## sodium tantalum tungsten hydride Na2Ta4W5H11 in I-4m2, No. 119
r2SCAN results
net spin moment: 0.0 μB/atom